Calculated properties

When the noncentrosymmetric orthorhombic Pca2₁ polymorph of HfO$_{2}$ (coherent with the (101) plane of the polar phase at +3% biaxial strain, in its own most stable orientation) is calculated with DFT-r2SCAN (remark: not checked against measurements), the energy relative to the polar orthorhombic Pca2_1 film is 0.0 meV per formula unit.
When the first intermediate in the aqueous cleavage of the Si-Sb bond of SiF3-SbH2 (a cluster model of antimony-doped silicon) by HF (3 further explicit waters, etchant at 1 mol/L, associative path; at this point: adduct) is calculated with ωB97M-V/SMD//B3LYP-D4, the WBI of the Si–Sb bond to the leaving group is 0.91, the net atomic charge of the silicon centre from intrinsic atomic orbitals is 1.67 e and the IAO charge on the leaving Sb is 0.10 e.
We ran PBEsol on HSE06 geometries on a substitutional selenium impurity complexed with a substitutional arsenic impurity in c-silicon (charge 0, spin 1/2, about C3v symmetry, nucleus: Si with 4 Si at 2.36 Å, 5.81 Å from the atom with the most spin, mean of 6 alike) (remark: probably depends on the cell's size) and found that its Voronoi spin population of the atom is 0.007 electrons.
When an N atom (in C6H20N4Ta; bonded to 2 C and Ta; accepting an H bond from O) of the adsorbed product of the step O-Ta(NMe2)4* + NH3 → O-Ta(NH2)(NMe2)3* + HNMe2 (earlier: Ta(NMe2)5 binds at O-H and loses NMe2 as HNMe2) on α-cristobalite SiO2(101) with 4.9 single silanols per nm² (coverage 0.61 per nm²) is calculated with HSE06 ΔSCF on r2SCAN+rVV10 geometries (remark: not checked against measurements; the product may have lower forms), the core-level N 1s binding-energy shift relative to N bonded to 2 C and Ta in gaseous Ta(NMe2)5, a mean over 5 such atoms is 1.29 eV.
When Al on B's site in h-BN (P63/mmc) (net spin 1 μB at charge -1 and 0 μB at charge -2) is calculated with HISS (remark: one charge is never the lowest (negative U); this method missed its lab check), the double acceptor level (−1/−2) above E$_{v}$ is 5.76 eV and the double acceptor level (−1/−2) below E$_{c}$ is 0.50 eV.
When the H$_{3}$PO$_{4}$-promoted aqueous-phase hydrolysis of the Si-O linkage in the Si(OH)$_{3}$-OSi(OSiH$_{3}$)$_{3}$ cluster representing SiO$_{2}$ (extra explicit waters: 3, etchant: 1 M, mechanism: associative, path: alternative to the lowest found) is calculated with ωB97M-V/C-PCM//B3LYP-D4 (remark: this method missed its lab check), the Gibbs free energy barrier at 25 °C (largest rise from the reactants or any preceding minimum) is 78.2 kJ mol⁻¹.
We ran PBEsol on r2SCAN+rVV10 geometries on a polar Pca2_1 Hf$_{0.5}$Zr$_{0.5}$O$_{2}$(001) slab between the Ti faces of two TiC(111) electrodes shorted together (8 cation monolayers, chemically ordered, rocksalt TiC epitaxially strained to the ferroelectric, atomically sharp interfaces, monodomain, P referenced to the Fm-3m fluorite phase) (remark: not checked against measurements; the film became distorted at an interface) and found that its E$_{⊥}$ in the film (normal to the film plane, negative if opposing P) is -2.4 MV/cm.
We ran HSE06 on r2SCAN geometries on an O atom (bonded to 4 In at 2.09 to 2.30 Å) (the lower in coupling of 2 such) in amorphous In-Ga-Zn oxide (In:Ga:Zn = 10:1:1) (defect-free, quenched sample 6) (remark: such values missed their lab check; a learned potential made the glass) and found that its oxygen-17 quadrupolar coupling C_Q is 2.01 MHz.
When dissociative ionization of gaseous Ta(SiH$_{3}$)Cl$_{4}$ to TaCl$_{4}$⁺ + SiH$_{3}$ + 2e⁻ by electron impact is calculated with CCSD(T)//ωB97X-D3(BJ) (remark: not checked against measurements), the thermochemical threshold at 0 K is 9.05 eV.
We ran DLPNO-CCSD(T)/CBS//B3LYP-D4 plus ωB97M-V/SMD solvation with no outer waters on the aqueous equilibrium [VO2(C2H4O2)(H2O)3]⁺ + C2H4O2 ⇌ [VO2(C2H4O2)2(H2O)2]⁺ + H2O (ligand, in any protonation state: acetate) (remark: not checked against measurements, and ωB97M-V/SMD's mean absolute error on binding constants is 9.3 log units) and found that its log10 equilibrium constant (25 °C) is -3.3.
We ran HSE06 ΔSCF on r2SCAN geometries on an In atom (with a share of the trapped electrons; neighbours O at 2.03, 2.26, 2.27 and 2.37 Å; nearest metal Zn at 2.72 Å; 5.41 Å from the defect) at interstitial H (charge -1; as a hydroxyl; nearest metals Zn at 2.4 Å, Zn at 2.4 Å, Zn at 2.6 Å, Zn at 2.8 Å and In at 2.9 Å) in indium zinc oxide (amorphous, 1 In per 5 Zn) (remark: not checked against measurements; a learned potential made the glass; it may ionize in a larger cell; metals trap two of the electrons, and in HSE06 such forms are almost never as stable as charge +1; without the cell's charged background, about 0.2 eV higher per unit of positive charge) and found that its In 3d XPS binding energy shift vs. the mean over In atoms in the defect-free film is -0.92 eV.
We ran rev-vdW-DF2//r2SCAN+rVV10 on a neutral Te atom on Sb's site in clean InSb(110) (1.80 nm² cell) (remark: r2SCAN+rVV10 missed its lab check; may include the trapping of the dopant's carrier) and found that its surface segregation energy from the 6th atomic layer, negative if favorable is -0.38 eV, its segregation energy from the 6th to the 2nd atomic layer, negative if favorable is -0.07 eV, its subsurface segregation energy from layer 6 to layer 3, negative if favored is 0.05 eV and its segregation energy from layer 6 to layer 4, negative if favorable is 0.01 eV.
We ran r2SCAN+rVV10 on rev-vdW-DF2 geometries on an ordered monolayer of the sulfonic acid C10H5F17O3S (R-SO3H → RSO3* + H*, R = 1H,1H,2H,2H-perfluorodecyl, H* on a surface anion) on bare anatase TiO2(101) (2.58 molecules per nm², 1 per cell) (remark: this kind of calculation missed its lab check; such changes were mostly too negative) and found that its coating-induced vacuum level shift without band bending is 0.10 eV.
When Cu(CH3C(O)CHC(CH2)O)(P(CH3)3) adsorbed on Al/Cu-terminated θ-CuAl2(101) is calculated with rev-vdW-DF2 (remark: some starts fell apart, so it may be short-lived), the d$_{max}$(C-O) within the adsorbate is 1.34 Å, the Cu–P bond length in the adsorbate is 2.29 Å and the d$_{max}$(C-P) within the adsorbate is 1.84 Å.
When a missing oxygen atom near the interface of o-HfO$_{2}$(100) on a-SiO$_{2}$ (5.9 Å deep in the a-SiO$_{2}$ layer measured from interface 2, bonded to 2 Si) is calculated with DFT-r2SCAN (remark: one site in one model; shallow levels aren't counted), the stable charge state with the Fermi level at the VBM of orthorhombic HfO$_{2}$ is 2 e and the stable charge state with the Fermi level at the CBM of orthorhombic HfO$_{2}$ is 0.00 e.
When the reaction Si2H6* → SiH3SiH2* + H* on Ni-terminated δ-Ni2Si(100) (axes b < a < c) precovered with 5.7 Cl per nm² (1.05 nm² cell) is calculated with rev-vdW-DF2 (remark: this method missed its lab check on clean surfaces' barriers; the barrier may be too high, as the path starts above the reactants' lowest state; the saddle has no imaginary mode on a rigid slab), the E$_{TS}$ − E(gas-phase reactant) is -1.08 eV and the change in apparent activation energy relative to the clean surface, both measured from the gas phase is 1.91 eV.
We ran DFT-HSE06 on H_i near the a-Al$_{2}$O$_{3}$/bixbyite In$_{2}$O$_{3}$(001) interface (on the a-Al$_{2}$O$_{3}$ side, 0.6 Å from interface 2, bonds: 1 O at charge +1, 2 Al at charge -1) (remark: one site in one model; this method missed its lab check) and found that its isotropic part of the 1H hyperfine tensor at the atom with the largest spin, charge state 0 is 1280.2 MHz.
We ran DFT-r2SCAN on GaAlAs2 (P-4m2) with S on 6.25% of the As sites (1.4×10²¹ cm⁻³) (ordered alloy, periodic array of neutral dopants, at the undoped r2SCAN lattice, no spin-orbit coupling) (remark: the same calculation in HSE06 missed its lab check) and found that its free-carrier optical mass for light polarised along c (rigid-band host, equal electron concentration) is 0.409 mₑ and its optical effective mass perpendicular to the c axis (undoped host, rigid bands, same electron concentration) is 0.348 mₑ.
We ran RPBE//r2SCAN+rVV10 on the removal of one surface atom as AuCl(g) on initially bare Au(100), after adsorbing 11.9 Cl per nm² (1.34 nm² cell) (remark: not checked against measurements; a rebuilt layer, which a real surface needn't reach; an upper bound) and found that its removal energy at the easiest site found, with any ligands taken from the surface is 0.77 eV.
When the aqueous hydrolysis of the silicon model compound Si(SiH$_{3}$)(OH)$_{2}$-SiH$_{3}$ at the Si-Si bond (pure water, 4 explicit water molecules added, direct reaction, no adduct formed) is calculated with PBE0-D3(BJ)/SMD//B3LYP-D4 (remark: this method missed its lab check), the Gibbs free energy of association of the separated reactants into the reactant complex at 25 °C is 8.1 kJ mol⁻¹, the G$_{rel}$ of TS1 (Si-O formation, Si-Si scission, H transfer, T = 25 °C, isolated reactants as zero) is 84.2 kJ mol⁻¹, the Gibbs free energy of the intermediate (bond cleaved, new group on the central atom) relative to the separated reactants at 25 °C is 66.4 kJ mol⁻¹ and the product-complex free energy at 25 °C, referenced to the free reactants is -75.4 kJ mol⁻¹.
We ran r2SCAN on HSE06 geometries on C on Al's site next to F on O's site in α-Al2O3 (R-3c) (charge +1, spin 1/2, about C1 symmetry, nucleus: F with 3 Al at 1.85 to 2.11 Å, part of the defect, 2.97 Å from the atom with the most spin) (remark: in a test radical the isotropic part was over 25% off the all-electron value) and found that its isotropic ¹⁹F hyperfine coupling constant is 12.6 MHz and its ¹⁹F dipolar hyperfine coupling T (A∥ = A$_{iso}$ + 2T) is 2.05 MHz.
When the reaction CH3C(CH)O* → CH2C(CH)O* + H* on Al/Cu-terminated η2-CuAl(001) (axes b < c < a) is calculated with rev-vdW-DF2 (remark: not checked against measurements), the ΔE of reaction with adsorbates at infinite separation is 0.34 eV.
We ran r2SCAN+rVV10 on a neutral Ge atom on Ga's site in unpassivated clean GaSb(110) surface (1.58 nm² slab cell) and found that its average germanium–host bond length in the first atomic layer of the surface is 2.66 Å, its mean Ge–host bond length with Ge one atomic layer below the topmost layer is 2.71 Å, its average bond length between Ge in the third atomic layer and its host neighbors is 2.70 Å, its mean Ge–host nearest-neighbor distance in the fourth atomic layer is 2.71 Å and its mean Ge-host bond distance (Ge in the 6th atomic layer) is 2.72 Å.
When the aqueous cleavage of the Sn-O bond of Sn(OH)3-OZn(OH)(H2O)2 (a cluster model of an oxide of In, Ga, Zn or Sn, such as IGZO or ITO) by oxalic acid (3 additional explicit waters, etchant concentration 1 mol/L, via initial coordination of the entering group to the metal) is calculated with ωB97M-V/C-PCM//B3LYP-D4 (remark: this method missed its lab check; the metal has fewer neighbors than in many solids, so may react far more easily than its film; the metal may hold too few waters; ωB97M-V's barriers on metals are below measured ones; forms with a further bridge, which can be much lower, were left out), the Gibbs free energy barrier at 25 °C (largest rise from the reactants or any preceding minimum) is 85.7 kJ mol⁻¹ and the lg(k/s⁻¹) per bond from Eyring theory at 25 °C and c(etchant) = 1 mol/L is -2.2.